Computed values

## reaction Ru(chd)(CO)3* → Ru(CO)3* + chd* on Ru(0001) precovered with 7.5 NH per nm², 1.59 nm² cell, chd: 1,3-cyclohexadiene
rev-vdW-DF2 results
remark: this method missed its lab check on clean surfaces' barriers; only an estimate, as no saddle converged
E_a from the adsorbed reactant: 1.84 eV
apparent activation barrier, referenced to the gas-phase reactant: -1.07 eV